First-principles data

With r2SCAN meta-GGA, we obtain for the (105) surface of Sc-Ag-Al compound Sc3Ag4Al4 [Immm, #71] a surface energy of 1.27 J m-2. With r2SCAN meta-GGA, we obtain for the (110) surface of NdNi2Bi2 [P4/nmm] (no spin) a surface energy of 0.77 J m-2. With r2SCAN meta-GGA, we obtain for the (100) surface of Fe5Co [Cmmm] a surface energy of 2.60 J m-2. Calculations on the (0001) surface of KMgP [P63/mmc] with r2SCAN meta-GGA yield a surface energy of 0.38 J m-2. Calculations on Li4P2O8·4H2O(100) surface [P21/c, #14] with r2SCAN+rVV10 yield a surface energy of 0.37 J m-2. With r2SCAN+rVV10, we obtain for the (201) surface of (HI)(I2) [P21/c, #14] a surface energy of 0.12 J m-2. With r2SCAN+rVV10, we obtain for the (210) surface of CaSnSe2 [P4/mmm] a surface energy of 0.55 J m-2. Calculations on ZnAlPSe(11-20) surface [R3m, #160] with r2SCAN meta-GGA yield a surface energy of 0.72 J m-2. With r2SCAN meta-GGA, we obtain for the (201) surface of dysprosium nickel germanide (DyNiGe) [Pnma, #62] (nonmagnetic calculation) a surface energy of 1.46 J m-2. With r2SCAN meta-GGA, we obtain for the (10-11) surface of Hf-Pt-Al compound HfPtAl [P-62m, #189] a surface energy of 2.01 J m-2. With r2SCAN meta-GGA, we obtain for the (112) surface of erbium nickel silicide (ErNi3Si) [I4mm, #107] (nonmagnetic calculation) a surface energy of 1.75 J m-2. With r2SCAN+rVV10, we obtain for the (010) surface of La-Sn-Bi compound LaSnBi [Cmcm, #63] a surface energy of 1.03 J m-2. Calculations on C1b MnCoSb(110) surface with r2SCAN meta-GGA yield a surface energy of 1.40 J m-2. With r2SCAN+rVV10, we obtain for the (211) surface of K2Sn2O3 [I213] a surface energy of 0.71 J m-2. With r2SCAN+rVV10, we obtain for SiTe(11-20) surface [R3m, #160] a surface energy of 0.47 J m-2. Calculations on cubic antiperovskite Sr3PN(110) surface with r2SCAN meta-GGA (remark: may be polar) yield a surface energy of 1.30 J m-2.